gaseous InMe(OAc), name: (acetato)(methyl)indium | ωB97X-D3(BJ) | In–C distance (center to ligand): 2.182 angstrom | In–O distance (center to ligand): 2.254 angstrom | θ(C–In–O): 107 deg | O–In–O angle: 58 deg